1. monoclinic Al3 Nb1 Ru6 Ti2 (space group C2/m, #12), point defect V_Al× (site 2 of 2), 24-atom supercell: GGA-PBEsol DOS within ~0.4 eV of EF 0.797 states/eV per atom
2. tetragonal Rh1 Ti2 (space group I4/mmm, #139): LAK DOS within ~0.4 eV of EF 0.559 states/eV per atom
3. orthorhombic Ge2 Sn1 Zr5 (space group Fmmm, #69), point defect Al_Ge, substituted fraction x = 1/8: HSE DOS within ~0.4 eV of EF 0.708 states/eV per atom
4. hexagonal Al1 C3 Ti2 W2 (space group P63mc, #186): r2SCAN+SOC DOS within ~0.4 eV of EF 0.282 states/eV per atom
5. Mg4Au2Zn (space group R-3m): GGA-PBEsol DOS within ~0.4 eV of EF 0.315 states/eV per atom
6. tetragonal As4 Cu1 La2 Ni3 (space group P-4m2, #115), point defect Li_Cu, substituted fraction x = 1/4: r2SCAN+rVV10 DOS within ~0.4 eV of EF 0.376 states/eV per atom
7. tetragonal Sb2 Sc2 Y1 Zr1 (space group I4mm, #107), point defect Nb_Zr, substituted fraction x = 1/5: GGA-PBEsol DOS within ~0.4 eV of EF 1.028 states/eV per atom
8. triclinic Ba3 La1 O4 (space group P-1, #2), point defect Cl_O (next to 4 Ba and 2 La), substituted fraction x = 1/16: TM DOS within ~0.4 eV of EF 0.279 states/eV per atom
9. orthorhombic Al1 Cu4 In5 Ni4 (space group Amm2, #38): GGA-PBEsol DOS within ~0.4 eV of EF 0.396 states/eV per atom, enthalpy of mixing ΔH_mix from the I4mm end members Ni2Cu2Al3 and Ni2Cu2In3 20.58 meV/atom
10. TiV2Ir (space group P42/mmc): HSE12s DOS within ~0.4 eV of EF 0.592 states/eV per atom
11. cubic Co1 Cu1 Ni1 Ti1 (space group F-43m, #216), point defect Pt_Ni, substituted fraction x = 1/8: DFT-LDA DOS within ~0.4 eV of EF 0.626 states/eV per atom
12. tetragonal Ca1 Si3 Zn4 (space group P4/mmm, #123), point defect V_Zn×, 32-atom supercell: r2SCAN+rVV10 DOS within ~0.4 eV of EF 0.211 states/eV per atom
13. monoclinic La1 Sb6 Y5 (space group C2/m, #12): GGA-PBEsol DOS within ~0.4 eV of EF 0.175 states/eV per atom, Voigt–Reuss–Hill shear modulus 35.66 GPa, VRH Young's modulus 90.20 GPa, Poisson's ratio (Voigt–Reuss–Hill average) 0.265, aggregate compressional wave velocity VP 4.247 km/s, aggregate shear-wave velocity VS 2.402 km/s
14. GdNi7O12 (space group Im-3), Zn substituting for Ni (6-fold site), 1 in 14: HSE (remark: doubtful: the cell isn't fully relaxed) DOS within ~0.4 eV of EF 0.063 states/eV per atom, spin polarization near the Fermi level 100 %, M_tot per cell 26 Bohr magnetons, largest on-site spin moment 6.957 Bohr magnetons
15. tetragonal Al8 Cu3 Ir2 Ni3 (space group P4mm, #99), point defect V_Cu× (next to 8 Al, 5 Cu and 1 Ni), 32-atom supercell: SCAN+rVV10 DOS within ~0.4 eV of EF 0.346 states/eV per atom
16. monoclinic Ag2 Sb1 Sn1 Te4 (space group P2/m, #10), point defect V_Ag× (site 1 of 2), 32-atom supercell: r²SCAN DOS within ~0.4 eV of EF 0.311 states/eV per atom
17. cubic Ag5 Y1 (space group F-43m, #216), point defect Zn_Ag (6-fold site), substituted fraction x = 1/20: HSE DOS within ~0.4 eV of EF 0.417 states/eV per atom
18. FeB-type TiSi, point defect Mg_Si, doped with 12.5% magnesium: BEEF-vdW DOS within ~0.4 eV of EF 0.571 states/eV per atom
19. Fe5Si3 (space group P63/mcm), Pd substituting for Fe (15-fold site), 1 in 20: GGA-PBEsol DOS within ~0.4 eV of EF 0.847 states/eV per atom, spin polarization near the Fermi level -36.44 %, M_tot per cell 27.72 Bohr magnetons, largest on-site spin moment 1.795 Bohr magnetons
20. tetragonal Al2 Cu4 Sc1 Ti1 (space group P4/mmm, #123), point defect Hg_Al (14-fold site), substituted fraction x = 1/8: GGA-PBEsol DOS within ~0.4 eV of EF 0.347 states/eV per atom
21. 1T-SiTe2: HSE DOS within ~0.4 eV of EF 0.321 states/eV per atom
22. hexagonal Ge1 Mn3 Ta2 (space group P63/mmc, #194), point defect V_Ta×, 36-atom supercell: r2SCAN+rVV10 DOS within ~0.4 eV of EF 0.809 states/eV per atom, spin polarization near the Fermi level 8.29 %, M_tot per cell 26.84 Bohr magnetons, largest on-site spin moment 2.101 Bohr magnetons
23. CrFe2GaC (space group P4/mmm), neutral Ga-on-Fe antisite, 30-atom cell: HSE DOS within ~0.4 eV of EF 0.319 states/eV per atom, spin polarization near the Fermi level -8.12 %, M_tot per cell 42.43 Bohr magnetons, largest on-site spin moment 2.558 Bohr magnetons
24. orthorhombic Nb1 Pt2 (space group Immm, #71): LAK DOS within ~0.4 eV of EF 0.516 states/eV per atom
25. hexagonal Al1 Mn3 Nb2 (space group P63/mmc, #194): GGA-PBEsol DOS within ~0.4 eV of EF 1.172 states/eV per atom, spin polarization near the Fermi level 39.51 %, largest on-site spin moment 0.668 Bohr magnetons
26. tetragonal Ge1 Rh1 Zr4 (space group I422, #97), point defect Sb_Ge, substituted fraction x = 1/4: rev-vdW-DF2 DOS within ~0.4 eV of EF 1.024 states/eV per atom
27. monoclinic Au2 F8 Sb1 (space group C2/m, #12): DFT-LDA DOS within ~0.4 eV of EF 0.148 states/eV per atom
28. β-W, point defect Ag_W (14-fold site), doped with 6.25% silver: HSE DOS within ~0.4 eV of EF 0.370 states/eV per atom
29. Hf5Ti3C8 (space group Cm), N substituting for C (site 4 of 8), 1 in 24: r²SCAN DOS within ~0.4 eV of EF 0.131 states/eV per atom
30. La6TaO12 (space group R-3), neutral H interstitial, 38-atom cell: GGA-PBEsol DOS within ~0.4 eV of EF 0.689 states/eV per atom
31. trigonal C1 Mg2 N1 Zr4 (space group P-3m1, #164), point defect Mg_i×, 32-atom supercell: GGA-PBEsol DOS within ~0.4 eV of EF 0.635 states/eV per atom
32. tetragonal Au2 Ga1 Y3 (space group P4/mmm, #123), point defect Ga_Au×, 24-atom supercell: r²SCAN DOS within ~0.4 eV of EF 0.563 states/eV per atom